DFT results

compound & case & theory & remark & lg θ$_{eq}$ for molecular adsorption at 250 °C, with no reactions considered \\
\hline
methylated a-SiO$_{2}$ representing SiOCH, with surface densities of 2.8 nm⁻² for Si-CH$_{3}$ and 1.4 nm⁻² for OH & H2 adsorbed on a full inhibitor layer of (dimethylamino)trimethylsilane (bound by SiMe3(NMe2) + H* → SiC3H9* + C2H7N; 0.7 per nm²), A = 1.45 nm², P = 10 Pa & transition-state theory on HSE06-D3(BJ)//r²SCAN+rVV10 & r2SCAN+rVV10 missed its lab check on layers' densities and losses; one patch of a glass that a learned potential made; the slab may have a lower form & -6.5 \\